DFT results

LiNbO3-type O$_3$SnZn [R3c, no. 161]; r2SCAN; cell volume per atom: 11.3 Å³ per atom
Al$_7$La$_{24}$MgO$_{48}$ [Cm, no. 8]; HSE06; cell volume per atom: 15.5 Å³ per atom
Ag$_7$Cr$_8$Hf$_8$S$_{32}$Zn [Fmm2, no. 42]; r2SCAN; cell volume per atom: 20.3 Å³ per atom
O$_5$Se$_2$Sr [P$\bar{1}$, no. 2]; HSE06; calculated E$_{gap}$: 4.74 eV